Calculated properties

Compound	Symmetry	System	Theory	Remark	Result
Mo₂Re₂S₅Te₃	Pm	V(Te)⁰ (site 1 of 3), 48-site supercell	HSE	doubtful: the cells may differ in a second way, such as a distortion that only some of them made, so their differences needn't come from the stated change	DOS near EF (about ±0.4 eV) 0.201 states/eV per atom
Sn₂Pt₃S₂Se₈	P3m1	Sn(Se)⁰ (site 1 of 8), 45-site supercell	LDA	-	DOS near EF (about ±0.4 eV) 0.234 states/eV per atom
BaMgAg	I4/mmm	V(Ag)⁰, 30-site supercell	GGA-PBEsol	-	DOS near EF (about ±0.4 eV) 0.812 states/eV per atom
TaNbN2	P-3m1	-	r²SCAN	-	DOS near EF (about ±0.4 eV) 0.268 states/eV per atom
CaRh₂Ge₂	I4/mmm	Hf(Ca), 1 of 5 replaced	r²SCAN	-	DOS near EF (about ±0.4 eV) 0.393 states/eV per atom
NiAs-type TiS	-	vanadium on the Ti site, 1 of 18 replaced	HSE	-	DOS near EF (about ±0.4 eV) 0.392 states/eV per atom
HfTaAg	P4/nmm	-	TM	-	DOS near EF (about ±0.4 eV) 0.822 states/eV per atom
SrAu₈Ag₃	Cm	Li(Ag) (next to 3 Ag, 12 Au and 1 Sr), 1 of 9 replaced	AM05	-	DOS near EF (about ±0.4 eV) 0.248 states/eV per atom
Ba₅Al₅Sn	P6̄m2	-	r²SCAN+D3(BJ)-ATM	doubtful	DOS near EF (about ±0.4 eV) 0.369 states/eV per atom
V₆WSi	Pm3̄	Mo(V), 1 of 24 replaced	GGA-PBEsol	-	DOS near EF (about ±0.4 eV) 0.896 states/eV per atom
Nb₂Rh₃Ni₃	Pmmm	Ni(Rh)⁰ (site 1 of 3), 32-site supercell	HSE	-	DOS near EF (about ±0.4 eV) 0.330 states/eV per atom
Ti₄NbN₄	I4/m	-	HSE12	-	DOS near EF (about ±0.4 eV) 0.288 states/eV per atom
B2 PdCu	Pm3̄m	Pt(Cu), 12.5% Pt doping	GGA-PBEsol	-	DOS near EF (about ±0.4 eV) 0.822 states/eV per atom
TiAl7	Fm-3m	neutral Ti vacancy, 32-atom cell	LDA	-	DOS near EF (about ±0.4 eV) 0.512 states/eV per atom
ScHfIrCu	F4̄3m	-	GGA-PBEsol	-	DOS near EF (about ±0.4 eV) 0.676 states/eV per atom
Mg₂AgGa₈	P4/mmm	Ga(Mg)⁰, 33-site supercell	HSE	-	DOS near EF (about ±0.4 eV) 0.326 states/eV per atom
CaPdIn₄	P2₁/m	-	GGA-PBEsol	-	DOS near EF (about ±0.4 eV) 0.358 states/eV per atom
L21 MnFe₂Si	-	Nb(Si), 1 of 8 replaced	GGA-PBEsol	-	DOS near EF (about ±0.4 eV) 0.849 states/eV per atom; spin polarization ratio near the Fermi energy 77.07 %; total spin moment ms of the cell 24.91 Bohr magnetons; maximum spin magnetic moment on a single atom 2.379 Bohr magnetons
YbNi₄P₂	P4₂/mnm	V(P)⁰, 28-site supercell	GGA-PBEsol	-	DOS near EF (about ±0.4 eV) 1.840 states/eV per atom
Hf₂TiOs	P4/mmm	-	BEEF-vdW	-	DOS near EF (about ±0.4 eV) 1.146 states/eV per atom
Hf₃P	I4̄	Ti(Hf) (14-fold site), 4.17% Ti doping	r²SCAN+SOC	-	DOS near EF (about ±0.4 eV) 0.631 states/eV per atom
LaNi4Zn2	I4/mmm	neutral La-on-Zn antisite, 28-atom cell	GGA-PBEsol	-	DOS near EF (about ±0.4 eV) 0.785 states/eV per atom
Nb₄IrPd₃Si₄	Pm	Mo(Nb) (site 3 of 4), 1 of 8 replaced	GGA-PBEsol	-	DOS near EF (about ±0.4 eV) 0.544 states/eV per atom
Nb2W2S7Te	P3m1	-	rev-vdW-DF2	-	DOS near EF (about ±0.4 eV) 0.436 states/eV per atom
1T-VS₂	-	F(S), 5.56% F doping	optPBE-vdW	doubtful: the cells may differ in a second way, such as a distortion that only some of them made, so their differences needn't come from the stated change	DOS near EF (about ±0.4 eV) 0.547 states/eV per atom; spin polarization ratio near the Fermi energy -1.53 %; total spin moment ms of the cell 7.627 Bohr magnetons; maximum spin magnetic moment on a single atom 0.930 Bohr magnetons
Y₂Pd₆PS₇	R3	widely separated impurity pair	HSEsol	-	DOS near EF (about ±0.4 eV) 0.209 states/eV per atom
Nb₂Mo₂S₃Se₅	P3m1	As(Se) (site 2 of 5), 1 of 15 replaced	HSE	-	DOS near EF (about ±0.4 eV) 0.476 states/eV per atom
CuCo2Ge2	P2/c	-	HSEsol	-	DOS near EF (about ±0.4 eV) 0.219 states/eV per atom; spin polarization ratio near the Fermi energy 17.89 %; maximum spin magnetic moment on a single atom 1.563 Bohr magnetons
La6As2P3Se	P-1	-	r²SCAN+rVV10+SOC	-	DOS near EF (about ±0.4 eV) 0.222 states/eV per atom
RuPtGa₂	P4/mmm	V(Ru)⁰, 32-site supercell	GGA-PBEsol	-	DOS near EF (about ±0.4 eV) 0.292 states/eV per atom
Ag₃In	C2/m	-	TM	-	DOS near EF (about ±0.4 eV) 0.308 states/eV per atom
VMoO5	P4/n	Na substituting for Mo, 1 in 4	r²SCAN	-	DOS near EF (about ±0.4 eV) 0.217 states/eV per atom; spin polarization ratio near the Fermi energy -54.99 %; total spin moment ms of the cell 1.001 Bohr magnetons; maximum spin magnetic moment on a single atom 0.128 Bohr magnetons